| crystal | case | functional | remark | result |
|---|---|---|---|---|
| a-In–Ga–Zn–O with cation ratio In:Ga:Zn = 1:1:4 | O atom (bonded to 1 In, 1 Ga and 1 Zn; to 1 In, 1 Ga and 2 Zn without the defect; 1.84 Å from the defect) at interstitial H (charge +1; as a hydroxyl; nearest metals Zn at 2.4 Å, Ga at 2.4 Å, Zn at 2.6 Å, In at 2.7 Å and Ga at 3.3 Å) | LAK on r²SCAN geometries | such values missed their lab check; a learned potential made the glass; includes a lasting rearrangement of the glass | quadrupole coupling C_Q of ¹⁷O 2.30 MHz |
| grain-boundary diffusion of S along the (112̄2)[11̄00] symmetric tilt boundary of hcp Ru | - | r2SCAN | this method missed its lab check | migration barrier of the pair of substitutional S and a vacancy on Ru sites (along [1-100]) 2.38 eV; migration barrier of the pair of substitutional S and a vacancy on Ru sites (along [11-2-3]) 2.00 eV; migration barrier of the S interstitial or interstitialcy (along [1-100]) 2.53 eV; migration barrier of the S interstitial or interstitialcy (along [11-2-3]) 1.88 eV |
| second intermediate in the aqueous cleavage of the Si-Ge bond of Si(OH)2-Ge on an edge of a ten-atom cage cut from silicon and capped with H, as on a (100) face, with Si elsewhere (a cluster model of SiGe) by HF2⁻ | 3 further explicit waters, etchant at 1 mol/L, associative path; at this point: with the bond broken and a new group on the center | B3LYP-D4/C-PCM | - | Si-Ge distance (bond to the leaving group) 4.164 Å; Si-F distance (new bond) 1.625 Å; angle between the new bond and the bond to the leaving group 146 degrees |
| TMS-functionalized α-cristobalite SiO₂(101) with 2.4 O-TMS and 2.4 OH per nm² | O atom (in a molecule with no bond to the surface; bonded to H and C; donating an H bond to O) of intact adsorbed CF3COOH, at a coverage of 0.61/nm² | r²SCAN+rVV10 | one of several forms of this termination; at best metastable, as a reacted form is lower | bond length O-H 1.00 Å; bond length O-C 1.31 Å; hydrogen-bond length from H to its acceptor (donated to O) 1.63 Å; height above the adsorbate-free surface's top heavy atom -0.9 Å |